First-principles data

SnS2, atomically thin sheet, -2.4% in-plane biaxial strain by DFT-LDA → frequency of the lowest Γ-point optical mode (negative values denote imaginary frequencies) 200.0 1/cm
Sn6GeSi5 (space group P3m1, trigonal) by GGA-PBEsol → enthalpy of formation 0.14 eV/atom
LaPtGe (space group P63/mmc) by r2SCAN meta-GGA → enthalpy of formation -1.19 eV/atom
SmCoSi (space group P4/nmm), at 9 GPa by GGA-PBEsol → cell volume per atom 16.0 Å³ per atom